DFT results

When Pb$_{2}$PdBr$_{6}$ in P2$_{1}$/c, No. 14 is calculated with r2SCAN+rVV10, the energy above the hull (EAH) is 1 meV per atom, the cohesive energy per atom is 3.01 eV atom⁻¹, the ρ$_{calc}$ is 6.35 g/cm³ and the formation energy with SOC is -0.769 eV atom⁻¹.
When LiCaVO$_{4}$ in Cmcm, No. 63 is calculated with r2SCAN, the energy above the hull (EAH) is 19 meV per atom, the cohesive energy per atom is 5.69 eV atom⁻¹ and the ρ$_{calc}$ is 3.02 g/cm³.